formula; space group; case; theory; remark; result
Sb3AsO4F4; P1; -; r2SCAN+D3(BJ); doubtful: it relaxed to a cell whose proportions differ from the given one's by over 8%; "harmonic average of the effective mass of holes over crystal directions 1.559 m₀; VRH shear modulus G 11.77 GPa; Hill Young's modulus EH 27.44 GPa; highest Γ-point phonon frequency of the simulation cell 754.6 cm⁻¹; Hill-averaged Poisson ratio 0.166"
Ga4N3As; Pmm2; -; PET-OMAD-S (machine-learned potential); without LO-TO splitting; maximum zone-center phonon frequency (no LO-TO splitting) 598 cm⁻¹
Fr2AgGaF6; Fm-3m; -; DFT-HSE06; -; calculated minimum vertical band gap 4.837 eV
BeTe; F-43m; -; rSCAN; -; V/N 22.6 Å^3/atom
TiPt2Se4Te2; P-3m1; +2% uniaxial deformation along [11-20], cell otherwise fixed; HSE06+D3(BJ); -; calculated band gap 0.00 eV
Ta2Zr5; I4/mmm; -; DFT-r2SCAN; -; calculated band gap 0.00 eV
Sr2TiNbO6; I4/m; -; DFT-r2SCAN; -; density of electronic states g(E) within roughly 0.2 eV on either side of the Fermi level 0.220 states/eV per atom
TaAuCo; P63/mmc; -; DFT-r2SCAN; doubtful; density of electronic states g(E) within roughly 0.2 eV on either side of the Fermi level 0.753 states/eV per atom
HgZn4S5; I-4; -; r2SCAN0; -; calculated band gap 3.52 eV
Ta4WNb; P4/mmm; -; DFT-PBEsol; -; V/N 17.2 Å^3/atom
MoN2; Fd-3m; -; PET-MAD-S 1.6 (machine-learned potential); without LO-TO splitting; maximum zone-center phonon frequency (no LO-TO splitting) 1245 cm⁻¹
La3AuAl3Si2; P-62m; -; HSE03; -; V/N 22.6 Å^3/atom